Simulation summary

crystal; system; method; remark; result
a-InGaZnO₄ (cooling rate 270 K/ps); "O atom (bonded to 1 In and 3 Zn; 2.89 Å from the defect) at an O vacancy (charge 0; the missing O was bonded to 2 In and 2 Zn; nearest metals In at 1.4 Å, Zn at 2.0 Å, Zn at 2.0 Å, Zn at 3.3 Å and Ga at 3.3 Å)"; HSE06 on r2SCAN geometries; "such values missed their lab check; a learned potential made the glass; the structure isn't a minimum in HSE06; includes a lasting rearrangement of the glass"; quadrupole coupling C_Q of ¹⁷O -4.17 MHz
amorphous In-Ga-Zn-O (In:Ga:Zn = 1:3:6); "O atom (bonded to 1 In, 1 Ga and 1 Zn; 3.73 Å from the defect) at an O vacancy holding one H (charge -1; as H on metal; the missing O was bonded to 1 Ga and 2 Zn; nearest metals Ga at 1.5 Å, Zn at 1.7 Å, Zn at 1.8 Å, Zn at 2.7 Å and Ga at 3.3 Å)"; r²SCAN; "such values missed their lab check; a learned potential made the glass; metals trap two of the electrons, and in HSE06 such forms are almost never as stable as charge +1"; "quadrupole coupling C_Q of ¹⁷O 4.82 MHz; field-gradient asymmetry η 0.46"
amorphous In-Ga-Zn-O (In:Ga:Zn = 4:2:3); "O atom (bonded to 2 In and 1 Zn; 3.38 Å from the defect) at an O vacancy holding one H (charge -1; as H on metal; the missing O was bonded to 3 In; nearest metals In at 1.4 Å, In at 2.1 Å, In at 2.3 Å, Zn at 2.9 Å and Zn at 3.3 Å)"; LAK on r2SCAN geometries; "such values missed their lab check; a learned potential made the glass; it may ionize in a larger cell; metals trap two of the electrons, and in HSE06 such forms are almost never as stable as charge +1"; quadrupole coupling C_Q of ¹⁷O 4.42 MHz
amorphous ternary oxide containing indium and gallium in a mole ratio of 3 to 1; "O atom (bonded to 1 In and 2 Ga; 2.27 Å from the defect) at interstitial H (charge -1; as H on metal; nearest metals Ga at 1.7 Å, In at 1.7 Å, Ga at 2.6 Å, In at 2.9 Å and In at 3.4 Å)"; LAK on r2SCAN geometries; "such values missed their lab check; a learned potential made the glass; usually not the lowest form at this charge; includes a lasting rearrangement of the glass"; quadrupole coupling C_Q of ¹⁷O 4.00 MHz
amorphous In-Ga-Zn-O (In:Ga:Zn = 2:2:1); O atom (bonded to 2 In and 1 Zn at 1.91 to 2.09 Å), defect-free, quenched sample 4; HSE06 on r2SCAN geometries; "such values missed their lab check; a learned potential made the glass"; quadrupole coupling C_Q of ¹⁷O 6.14 MHz
amorphous In-Ga-Zn oxide (In:Ga:Zn = 5:1:3); "O atom (bonded to 3 In and 1 Zn; 3.20 Å from the defect) at interstitial H (charge -1; as a hydroxyl; nearest metals Zn at 2.6 Å, In at 2.6 Å, Zn at 3.0 Å, In at 3.0 Å and In at 3.2 Å)"; r²SCAN; "such values missed their lab check; a learned potential made the glass; it may ionize in a larger cell; metals trap two of the electrons, and in HSE06 such forms are almost never as stable as charge +1; includes a lasting rearrangement of the glass"; "quadrupole coupling C_Q of ¹⁷O -2.27 MHz; field-gradient asymmetry η 0.72"